Calculated properties

formula	system	method	remark	Hf 4f7/2 binding energy shift relative to the substrate peak [eV]
surface-hydroxylated m-HfO$_{2}$($\bar{1}$11) (2.3 OH_t and 2.3 OH_br per nm²)	surface Hf atom (bonded to 6 O, and to F of the adsorbate; 1.6 Å below the adsorbate-free surface's top heavy atom; one of 2 alike) beside intact adsorbed BF3, 0.76 nm⁻² coverage	HSE06 ΔSCF on r2SCAN+rVV10 geometries	its lab check passed, but had no case like this; less sure for a transition metal in a compound	0.46